DFT results

[HSE06] CsRbV2N4 (F-43m), -3.6% biaxial strain in the (001) plane, other dimensions held: calculated band gap = 1.41 eV
[LDA] rhombohedral Nb2V3Fe (R-3m), (0001) plane strained biaxially by -0.8%: density of states within about 0.2 eV of the Fermi level = 0.960 states/eV per atom
[HISS] orthorhombic FeNi3Ag (Cmcm): net magnetic moment = 1.11 μB/atom
[LDA] orthorhombic Au8In2SnPbSb4 (Cmmm): volume = 22.3 Å³/atom